otherwise clean Ge(001)-2×1, reaction CH3* + H* → CH4(g) (recombinative desorption) at facing atoms of two dimer rows (Ge-CH3 and Ge-H), 2.56 nm² cell
functional: transition-state theory on r²SCAN+rVV10
remark: this method missed its lab check on barriers
log10 of the rate constant in s⁻¹ at 300 °C: -4.0
log10 of the rate constant in s⁻¹ at 400 °C: -1.5
log10 of the rate constant in s⁻¹ at 500 °C: 0.4

corundum (Al2O3), pair made of a Hf substitutional on Al and a Ca substitutional on Al (HfAl–CaAl), charge +1, spin 1/2, about C1 symmetry, nucleus: Al with 6 O at 1.84 to 1.97 Å, 1.87 Å from the atom with the most spin
functional: DD-PBE0 on HSE06 geometries
remark: the isotropic part lacks core polarization
isotropic hyperfine parameter a for ²⁷Al: -11.8 MHz
b(²⁷Al) = (A_∥ − A_iso)/2: 0.75 MHz

amorphous phase of In-Ga-Zn-O with 2:3:1 cation stoichiometry, O atom (bonded to 1 Ga and 2 Zn; 3.54 Å from the defect) at an O vacancy holding one H (charge +1; as H on metal; the missing O was bonded to 2 In and 1 Ga; nearest metals Ga at 1.9 Å, In at 1.9 Å, In at 2.5 Å, Ga at 2.9 Å and Zn at 3.0 Å)
functional: LAK on r²SCAN geometries
remark: such values missed their lab check; a learned potential made the glass
NQCC C_Q for ¹⁷O: 4.39 MHz

amorphous HfO2 layer between (001)-oriented TiN electrodes, O atom (bonded to 2 Hf at 1.90 to 1.97 Å with an angle of 132°; 2.3 Å from the defect's centre; 2.3 Å into the amorphous HfO2 from the electrode's outer plane) at a Ti vacancy (in the electrode's outer plane) in a stack
functional: r2SCAN
remark: one small model of the interface; the stack has a lower, rebuilt form
Bader charge on O in the ground state: -1.25 e
change in the atom's electron count on creating its core hole, for bands within about 1 eV of the Fermi level: 0.00

Mo(110) (clean), band of the C-H stretch of CH2 bonded to C and two Mo (the lower in wavenumber of 2 such; one mode per cell) at the reacting site after the step Et* → CH2=CH2* + H* (earlier: Et is adsorbed alone), 1.1 nm² cell
functional: r²SCAN+rVV10
remark: the product may have lower forms
average interatomic distance in the bonds that stretch: 1.127 Å
Cartesian spring constant between the bonded atoms along the internuclear axis: 22.1 eV/Å²

gaseous In(dmp), name: (3-dimethylaminopropyl)indium
functional: G0W0@ωB97X-D3(BJ)//ωB97X-D3(BJ)
remark: not checked against measurements
negative of the energy of occupied level 14 relative to vacuum, counted from the highest, degenerate levels grouped: 20.2 eV
negative of the energy of occupied level 15 relative to vacuum, counted from the highest, degenerate levels grouped: 21.9 eV
negative of the energy of occupied level 16 relative to vacuum, counted from the highest, degenerate levels grouped: 22.8 eV
negative of the energy of occupied level 17 relative to vacuum, counted from the highest, degenerate levels grouped: 22.8 eV
negative of the energy of occupied level 18 relative to vacuum, counted from the highest, degenerate levels grouped: 23.5 eV
negative of the energy of occupied level 19 relative to vacuum, counted from the highest, degenerate levels grouped: 24.5 eV

amorphous InGaZnO4 of low density (5.24 g/cm³), nearest metal to an H on metal at an O vacancy holding one H (charge -1; with two electrons trapped on metals)
functional: HSE06 ΔSCF on r²SCAN geometries
remark: not checked against measurements; a learned potential made the glass; some sites may ionize in a larger cell; most sites are probably less stable than at charge +1
site-to-site variation (1σ) in the Zn 2p core-level shift across the 12 sites where the atom in question is Zn: 0.36 eV

interstitially dissolved O in the subsurface region of CoAl(110) terminated by Al and Co, the most weakly bound atom of an adsorbed layer of 4.4 O atoms/nm² (3 per cell), with the others left on the surface, most stable site up to 2.15 Å deep
functional: rev-vdW-DF2
vertical offset of O above the highest atoms of the clean substrate: -0.79 Å
shortest d(O–Al): 1.88 Å
shortest d(O–Co): 1.96 Å
distance between O and its nearest O neighbour in the adsorbed layer: 2.60 Å
q_Bader(O): -1.39 e

monoclinic HfO2 (P21/c), interstitial Fe, net spin 2 μB at charge 0 and 1 μB at charge -1
functional: HISS
remark: such values missed their lab check
relaxation energy in charge state 0, from the equilibrium geometry of charge state -1: 0.84 eV
Huang-Rhys parameter for charge state 0, from the relaxed geometry of charge state -1: 29
effective phonon energy ħΩ in charge state 0, along the 0/-1 configuration coordinate: 22 meV
relaxation energy in charge state -1, from the equilibrium geometry of charge state 0: 0.91 eV
Huang-Rhys parameter for charge state -1, from the relaxed geometry of charge state 0: 27
effective phonon energy ħΩ in charge state -1, along the 0/-1 configuration coordinate: 26 meV

hydroxylated wurtzite ZnO(0001), with 5.6 bridging OH per nm², ordered monolayer of the aminosilane C16H37NSi (O-H* + R-SiMe2(NMe2) → O-SiMe2R* + HNMe2, R = dodecyl), 2.77 molecules per nm², 1 per cell
functional: rev-vdW-DF2
remark: the polar slab has an unscreened field
tail gauche bond count: 0 per cell
mean count of surface attachment bonds: 1 per molecule
bond distance between the adsorbate Si and the surface O: 1.65 Å

cubic diamond (C), pair made of substitutional O and substitutional Ge (OC–GeC), charge -1, spin 1/2, about C1 symmetry, nucleus: C with 3 C at 1.47 to 1.55 Å and 1 Ge at 2.24 Å, 2.94 Å from the atom with the most spin
functional: r²SCAN on HSE06 geometries
Voronoi spin population of the atom: 0.042 electrons

GaN, Au substitutional on Ga (AuGa), charge +1, spin 3/2, about C3v symmetry, nucleus: Ga with 4 N at 1.94 to 1.95 Å, 5.52 Å from the atom with the most spin, mean of 3 alike
functional: PBEsol on HSE06 geometries
remark: the isotropic part lacks core polarization
⁶⁹Ga isotropic hyperfine coupling: -3.10 MHz
dipolar hyperfine coupling T(⁶⁹Ga) (A∥ = A_iso + 2T): 0.17 MHz

pre-reaction complex of the gas-phase ligand exchange RhF6 + SiH3N(CH3)2 → Rh(N(CH3)2)F5 + SiH3F, quartet
functional: r²SCAN-D4//ωB97X-D3(BJ)
remark: not checked against measurements
relative enthalpy ΔH at 298 K (isolated reactants taken as zero): -182.0 kJ/mol

Al(111) (clean surface), F atom (bonded to Al of the surface; one of 2 alike) of reacted XeF2 (split into Xe (with no bond to the surface) and 2 × F (on Al)), coverage 0.91 per nm²
functional: r²SCAN ΔSCF on r²SCAN+rVV10 geometries
remark: not checked against measurements; other products may be lower
F 1s BE shift (after adding the work function of the surface without adsorbates, reference: F attached to Xe in XeF2 vapor): -3.46 eV
F 1s BE shift, initial-state part (adsorbate-free surface WF added, reference: F bonded to Xe in gas-phase XeF2): -1.68 eV
F 1s BE shift due to final-state effects, referenced to F bound to Xe in XeF2 vapor (WF of the adsorbate-free surface added to the BE): -1.78 eV

gaseous GeH2(NMe2), name: (dimethylamido)dihydridogermanium
functional: binary-encounter-Bethe (BEB) theory on G0W0 levels//ωB97X-D3(BJ)
remark: this method missed its lab check
maximum total electron-impact ionization cross section: 13.2 Å²

surface step Zr(CH3C(CH2)CH3)I3* → ZrI3* + CH3C(CH2)CH3* on ZrAl3(110) (D023 structure, Al-terminated)
functional: rev-vdW-DF2
remark: this method puts whole depositions too far uphill
energy of reaction with all species adsorbed separately: 0.26 eV

carbon-doped oxide (SiCOH) with one CH3 for every three Si (amorphous Si30C10O55H30 model), reaction Si-O + HBr → Si-Br + H-O of one molecule with one Si-O bond, at one 1.61 Å bond picked as typical, with the attacked Si bonded to 4 O, and the leaving O to 2 Si at an angle of 138° to the bond, in the product
functional: r²SCAN+rVV10
remark: the glass is a bond-switching model
Bader charge on the attacked Si atom: 3.13 e
QTAIM charge of the leaving O atom: -1.47 e
Bader charge on the Br atom of the molecule: -0.68 e
Bader charge of the transferred hydrogen: 0.64 e

reaction Ru(CH2CHCHCH2)(PhEt)* → Ru(CH2CHCHCH)(PhEt)* + H* on Ru(0001) precovered with 3.8 NH per nm², 1.59 nm² cell, PhEt: ethylbenzene
functional: rev-vdW-DF2
remark: this method missed its lab check on clean surfaces' barriers; a bond is so stretched that an adsorbate may be little more than its pieces
activation energy (E_a) relative to the adsorbed reactant state: 0.56 eV

amorphous phase of In-Ga-Zn-O with 2:1:2 cation stoichiometry, O atom (bonded to 2 In and 1 Zn at 1.92 to 2.10 Å), defect-free, quenched sample 5
functional: r2SCAN
remark: such values missed their lab check; a learned potential made the glass
NQCC C_Q for ¹⁷O: 5.27 MHz
quadrupole asymmetry parameter η: 0.86

rutile GeO2 (P42/mnm) with Ti on 4.17% of the Ge sites (1.5×10²¹ cm⁻³), periodic array of neutral dopants, at the undoped r2SCAN lattice, no spin-orbit coupling
functional: TASK on r²SCAN geometries
remark: not checked against measurements
calculated mean in-gap impurity-band position ⟨E_IB⟩ − E_VBM: 3.14 eV
calculated onset of the in-gap impurity band (VBM set to zero): 3.12 eV
calculated upper edge of the dopant-induced band in the gap with respect to the valence-band maximum: 3.14 eV
occupied fraction of the impurity-derived gap states: 0.0 %
Ti-projected weight of the in-gap impurity band: 87 %
degree of localisation of the in-gap impurity band on the atoms neighbouring Ti: 2 %

4H-SiC, pair made of a Mg substitutional on Si and a Be substitutional on Si (MgSi–BeSi), on the hexagonal site of Si and the hexagonal site of Si, net spin 1 μB at charge -1 and 0 μB at charge -2, in a metastable form at charge -2
functional: HSE06 + one-dimensional multiphonon theory
remark: the spin is unsure; from an extrapolated curve; other routes probably dominate; such values missed their lab check badly, and real capture can be far faster
direct nonradiative multiphonon hole capture cross section at T = 300 K, initial charge state -2: 1e-15 cm²
direct nonradiative multiphonon hole capture cross section at T = 150 K, initial charge state -2: 1.5e-15 cm²
direct nonradiative multiphonon hole capture cross section at T = 450 K, initial charge state -2: 1.2e-15 cm²
hole capture coefficient C_p at 300 K by direct multiphonon capture, initial charge state -2: 9.4e-09 cm³/s
activation energy of the hole capture cross section near 300 K for charge state -2: 0.00 eV

tetragonal NbAs (I41md, no. 109), freestanding 2.95-nm-thick (001)-oriented thin film, 20 atomic layers, unlike faces with the top one Nb-terminated, with 8.3 N atoms/nm² adsorbed in an ordered layer on the top face, 300 K, current along the less conductive in-plane <100> axis
functional: PBEsol on rescaled r²SCAN geometries
remark: not checked against measurements
ballistic conductance normalised to width: 7.63 G₀/nm
area-normalized ballistic conductance: 0.202 ×10¹⁵ S/m²
ballistic conductance per unit area relative to bulk: 3.72
σ/σ_bulk in the constant relaxation time approximation with τ = τ_bulk: 3.04
fraction of the adsorbate-free film's ballistic conductance along the same lattice direction: 0.858

c-BN, Pt diffusing interstitially, path: the lowest for long-range travel, charge 0
functional: r2SCAN
remark: not checked against measurements
lowest principal value of the elastic dipole difference, saddle point minus orientation-averaged ground state (positive = expansive): -7.2 eV
middle eigenvalue of ΔP = P_saddle − ⟨P_ground state⟩, with ⟨ ⟩ the average over orientations (positive for lattice expansion): -3.3 eV
ΔP_max, largest principal elastic dipole of the transition state after subtracting the orientation-averaged ground-state dipole (positive for dilatation of the crystal): 2.4 eV

P_Ru substitutional defect in amorphous Ru50Ti50, mean over sites
functional: RPBE on r²SCAN geometries
remark: not checked against measurements; a learned potential made the glass
substitution energy relative to bulk P and bulk Ru: -1.22 eV

aqueous conversion of [Ru(C3H2O4)(OH)(H2O)4]⁻ (octahedral, singlet, ligand bound by 1 carboxyl O) to [Ru(C3H2O4)(OH)(H2O)3]⁻ (octahedral, singlet, ligand bound by 2 carboxyl O), balanced by liquid water; ligand, in any protonation state: malonate
functional: ωB97M-V/SMD//B3LYP-D4 with no outer waters
remark: not checked against measurements
ΔG°(25 °C): -18.3 kJ/mol

2H-MoSe2 (P63/mmc) doped on the Se site to I/(I + Se) = 6.25% (2.0×10²¹ cm⁻³), bulk layered crystal, periodic array of neutral dopants, at the undoped r2SCAN+rVV10 lattice, no spin-orbit coupling
functional: r²SCAN on r²SCAN+rVV10 geometries
remark: not checked against measurements
doping-induced valence band edge shift (aligned at the host cores): -0.023 eV
unfolded spectral weight of the valence band maximum: 95 %
iodine character of the valence band edge: 0.3 %
CBM shift upon doping, with host-core alignment: -0.202 eV
remaining spectral weight at the bottom of the conduction band: 84 %
percentage contribution of iodine to the conduction band minimum (CBM): 4.9 %

reaction Sc(Me-amd)3* → Sc(Me-amd)2* + Me-amd* on Al/Sc-terminated Al3Sc(111) precovered with 6.9 H per nm², 2.03 nm² cell, Me-amd: N,N'-dimethylacetamidinate
functional: harmonic transition-state theory on RPBE//rev-vdW-DF2
remark: the layer rearranges into a higher form than its reference, and a lower one may exist; the search may have missed a lower arrangement of the layer; may be too fast, as any rise to the separated fragments isn't counted; the reactant is unbound in this method, so this means little
log10 of the rate constant of the forward reaction in s⁻¹ at 200 °C: 12.8
log10 of the rate constant of the forward reaction in s⁻¹ at 300 °C: 12.8
log10 of the rate constant of the forward reaction in s⁻¹ at 400 °C: 12.8

Ni2Al3 (P-3m1), Sc migration by the vacancy mechanism, starting from Sc on Ni's site and a vacancy of Ni, whose lowest pair has Sc moved to Al's site, rich limits set by the pure elements or spontaneous vacancies, ignoring other compounds
functional: optB86b-vdW on r²SCAN geometries
remark: the same calculation in r2SCAN missed its lab check; may not be converged with the cell's size; an upper bound; diffusion in real samples may be far faster
E_a for diffusion, equilibrium c_v, Ni-rich: 2.81 eV
E_a for diffusion, equilibrium c_v, Al-rich: 1.26 eV

amorphous SiO2 between Mo(110) electrodes with 1.8 more O per nm², added B atom (bonded to 2 O at 1.39 to 1.40 Å and 3 Mo at 2.27 to 2.67 Å; 1.7 Å into the amorphous SiO2 from the electrode's outer plane) at interstitial B (1.7 Å into the amorphous SiO2 from the electrode's outer plane) in a stack
functional: LAK ΔSCF on r²SCAN geometries
remark: atoms' shifts narrowly missed their lab check; one small model of the interface; the stack has a lower, rebuilt form; includes a wider rearrangement of the stack; the oxide's binding energies are probably too high
B 1s XPS peak position in binding energy (E_F = 0, calibrated to one measured peak): 190.65 eV

clean (100) facet of the cubic polymorph of TaN (distorted structure), surface Ta atom (bonded to 5 N, and to N of the adsorbate; 0.6 Å below the adsorbate-free surface's top heavy atom; one of 3 alike) beside reacted Sn(NMe2)4 (split into C6H18N3Sn (on Ta) and C2H6N (on Ta)), coverage 0.65 per nm²
functional: PBEsol ΔSCF on r²SCAN+rVV10 geometries
remark: its lab check passed, but had no case like this; the thin slab distorts; the surface is metastable, as it has a lower form; the slab is probably too thin, so it may be 0.4 eV off; its calibration, in a metal, may not carry over; other products may be lower
Ta 4f7/2 core-level binding energy (CLBE, Fermi-level reference, aligned to one measured peak): 23.82 eV

Si-Ge bond breaking by HF2⁻(aq) in SiGe modeled as a Si(GeH3)(OH)2-GeH3 cluster, 4 further explicit waters, etchant at 1 mol/L, associative path
functional: ωB97M-V/SMD//B3LYP-D4
remark: this method missed its lab check; ωB97M-V's barriers for Ge and SiGe are far above those from measured etch rates
gas-phase electronic contribution to the activation free energy at 25 °C: -104.9 kJ/mol
implicit solvation term in ΔG‡ (25 °C): 80.5 kJ/mol
zero-point energy contribution to the Gibbs free energy of activation at 25 °C: 10.7 kJ/mol
ΔH_therm contribution to ΔG‡(25 °C): -2.3 kJ/mol
activation entropy term −TΔS‡ at 25 °C: 59.1 kJ/mol

Ga2O3 in the amorphous phase, Ga atom (neighbours O at 1.85, 1.87, 2.00 and 2.30 Å; H at 1.58 Å; nearest metal Ga at 3.00 Å; 1.58 Å from the defect) at an O vacancy holding two H (charge 0; as two H on metals; the missing O was bonded to 3 Ga; nearest metals Ga at 1.8 Å, Ga at 1.9 Å, Ga at 2.0 Å, Ga at 2.8 Å and Ga at 3.2 Å)
functional: HSE06 on r²SCAN geometries
remark: such values missed their lab check; a learned potential made the glass
⁷¹Ga quadrupole coupling C_Q (eQV_zz/h): 39.4 MHz
quadrupole asymmetry parameter η: 0.49